Calculated properties

| Formula | Symmetry | Case | Theory | Remark | E_surf [J/m^2] | measured |
|---|---|---|---|---|---|---|
| L12 TaCo3 | Pm-3m | (111) surface, 4.1 Å film | DFT-PBE | doubtful: it includes the strain energy of another functional's geometry | 2.7 | - |
| Pb3STe2 | I4/mmm | (100) surface, 4.5 Å film | DFT (r2SCAN) | doubtful: it includes the strain energy of another functional's geometry | 0.2 | - |
| chalcopyrite cadmium germanium arsenide | - | (110) facet, thickness t = 8.6 Å | PET-MAD-S 1.6 (machine-learned potential) | - | 0.6 | - |
| WC-type niobium nitride | P6̄m2 | (112̄0) facet, thickness t = 8.8 Å | DFT-PBE | doubtful: it includes the strain energy of another functional's geometry | 2.9 | - |
| L10 PdPt | P4/mmm | (101) surface, 6.7 Å film | r2SCAN+D3(BJ)-ATM | - | 1.9 | - |
| CoNiAl2 | I4/mmm | (100) surface, 10.1 Å film | DFT-PBE | - | 1.7 | - |
| ZnSiN₂ (zinc silicon nitride) | P3m1 | (112̄0) facet, thickness t = 6.1 Å | DFT (LDA) | - | 1.6 | - |
| Ti₂CoCu | P2₁/m | (010) facet, thickness t = 9.0 Å | PET-OMat-S (machine-learned potential) | - | 2.1 | - |
| PbRuO₄ | P4̄2₁m | (100) facet, thickness t = 4.7 Å | DFT-PBEsol | - | 0.5 | - |
| ordered In₀.₂Ga₀.₈Sb | R3m | (112̄0) facet, thickness t = 4.5 Å | PET-OMat-S (machine-learned potential) | - | 0.3 | - |
| Mg₂SnS₃ | Immm | (010) facet, thickness t = 5.5 Å | DFT-PBEsol | - | 0.2 | - |
| Co (cobalt) | Fm3̄m | (111) facet, thickness t = 8.0 Å | DFT-PBEsol | - | 2.4 | Co (Fm-3m): mean surface energy 2.282 J/m² (high temperature, near melting point) |